{"compound": "α-quartz silica", "system": "carbon–fluorine defect pair (C_Si–F_O), minimum-energy configuration at every charge state", "method": "r²SCAN", "remark": "its two charges lie on unlike sites or axes; not checked against measurements", "ε(0/+) − E_v [eV]": 4.17, "pressure coefficient of ε(+1/0) − E_V [meV/GPa]": 86, "pressure dependence of the (+1/0) level depth below E_C, d(E_C − E_T)/dP [meV/GPa]": 7}